First-principles data

PBEsol run on fluorite-type Al₂Pt (space group Fm-3m) finished: unit-cell edge length a = 5.893 angstrom, density ρ = 8.085 g cm⁻³, nearest-neighbor distance averaged over all atoms = 2.552 angstrom, min. internuclear distance = 2.552 angstrom; vs expt.: a = 5.92 Å (cF12), density 7.963 g/cm³ (X-ray)
PBEsol run on Co₂Ni (space group P-3m1) finished: unit-cell edge length a = 2.444 angstrom, c = 6.005 angstrom, density ρ = 9.438 g cm⁻³, nearest-neighbor distance averaged over all atoms = 2.426 angstrom, min. internuclear distance = 2.416 angstrom
r2SCAN run on GeSi₁₅ (space group Cm), P(Si) (site 3 of 15), substitution level 1/45 finished: unit-cell edge length a = 17.56 angstrom, unit-cell edge length b = 3.889 angstrom, c = 12.65 angstrom, mean distance between the dopant and its 4 nearest neighbours = 2.385 angstrom, change in average atomic volume = -0.362 %
r2SCAN+D3(BJ) run on WMoS2Te2 (space group Cm), Al substituting for Mo, 1 in 6 finished: unit-cell edge length a = 14.04 angstrom, unit-cell edge length b = 3.289 angstrom, c = 5.903 angstrom, mean distance between the dopant and its 6 nearest neighbours = 2.654 angstrom, change in average atomic volume = 0.408 %
PBEsol run on Ge₇Si (space group Amm2) finished: unit-cell edge length a = 3.999 angstrom, unit-cell edge length b = 7.996 angstrom, c = 11.29 angstrom
PBE run on GeSn₇ (space group P-43m) finished: unit-cell edge length a = 6.547 angstrom
r2SCAN+D3(BJ) run on MoS₄V (space group P-6m2), Fe(V), substitution level 1/4 (remark: doubtful) finished: unit-cell edge length a = 3.154 angstrom, c = 12.14 angstrom, mean distance between the dopant and its 6 nearest neighbours = 2.298 angstrom, change in average atomic volume = -1.141 %
PBE run on Cd₃S₃SeZn (space group P3m1) finished: unit-cell edge length a = 4.159 angstrom, c = 13.61 angstrom
PBEsol run on Ga4Al4P3As5 (space group Pm), S substituting for P (next to 2 Al and 2 Ga), 1 in 6 finished: unit-cell edge length a = 6.848 angstrom, unit-cell edge length b = 3.964 angstrom, c = 12.90 angstrom, mean distance between the dopant and its 4 nearest neighbours = 2.449 angstrom, change in average atomic volume = 0.458 %
PBE run on Cd₅SeTe₄ (space group R3m) finished: unit-cell edge length a = 4.624 angstrom, c = 56.55 angstrom, density ρ = 5.478 g cm⁻³, nearest-neighbor distance averaged over all atoms = 2.808 angstrom, min. internuclear distance = 2.685 angstrom
PBE run on Al₂NP (space group R3m) finished: unit-cell edge length a = 3.482 angstrom, c = 17.49 angstrom
PBE run on Al₃As₅GaIn (space group R3m) finished: unit-cell edge length a = 4.118 angstrom, c = 50.45 angstrom
LDA run on Ge₇Sn (space group P3m1), Sb(Ge) (site 6 of 7), substitution level 1/28 finished: unit-cell edge length a = 4.088 angstrom, c = 13.32 angstrom, mean distance between the dopant and its 4 nearest neighbours = 2.644 angstrom, change in average atomic volume = 1.932 %
PBEsol run on BeZn4SeTe4 (space group Cm) finished: unit-cell edge length a = 7.224 angstrom, unit-cell edge length b = 4.172 angstrom, c = 17.20 angstrom
PBEsol run on NbSi₄W, (100) film, film thickness ca. 8 Å, Miller indices {001} referred to the underlying tetragonal lattice finished: unit-cell edge length a = 3.230 angstrom, unit-cell edge length b = 6.469 angstrom, nearest-neighbor distance averaged over all atoms = 2.549 angstrom, z_max − z_min of the atomic positions = 6.388 angstrom
rev-vdW-DF2 run on Bi₂PbTe₄ (space group R3m) finished: unit-cell edge length a = 4.467 angstrom, c = 42.35 angstrom
r2SCAN run on galena (PbS) (space group Fm-3m), Sb(Pb), substitution level 1/16 finished: unit-cell edge length a = 5.981 angstrom, mean distance between the dopant and its 6 nearest neighbours = 2.920 angstrom, change in average atomic volume = 0.289 %
PBEsol run on CN₄Zr₅ (space group R-3m), Hf(Zr) (site 3 of 3), x_Hf = 20% finished: unit-cell edge length a = 3.229 angstrom, c = 39.55 angstrom, mean distance between the dopant and its 6 nearest neighbours = 2.275 angstrom, change in average atomic volume = -0.857 %
PBEsol run on Bi₃Na (space group P6₃/mmc) finished: unit-cell edge length a = 6.953 angstrom, c = 5.591 angstrom, density ρ = 9.222 g cm⁻³, nearest-neighbor distance averaged over all atoms = 3.438 angstrom, min. internuclear distance = 3.434 angstrom
LDA run on BaPtP (space group P213), As substituting for P, 1 in 16 finished: unit-cell edge length a = 6.465 angstrom, mean distance between the dopant and its 3 nearest neighbours = 2.455 angstrom, change in average atomic volume = 0.559 %
PBE run on hexagonal-diamond Ge (space group P63/mmc), N substituting for Ge, under -2% of biaxial strain in the (0001) plane, 2.78% N finished: unit-cell edge length a = 3.983 angstrom, c = 6.635 angstrom, mean distance between the dopant and its 4 nearest neighbours = 2.127 angstrom, change in average atomic volume = -1.547 %
PBEsol run on AlSb (space group F-43m), Pb(Al), x_Pb = 6.25% finished: unit-cell edge length a = 6.212 angstrom, mean distance between the dopant and its 4 nearest neighbours = 2.941 angstrom, change in average atomic volume = 2.124 %
PBEsol run on B₂MgSi₂ (space group Pnnm), N(Si), x_N = 12.5% finished: unit-cell edge length a = 5.352 angstrom, unit-cell edge length b = 7.361 angstrom, c = 3.288 angstrom, mean distance between the dopant and its 3 nearest neighbours = 1.553 angstrom, change in average atomic volume = -4.720 %
PBE run on InN₅Sc₄ (space group R-3m) finished: unit-cell edge length a = 3.227 angstrom, c = 39.24 angstrom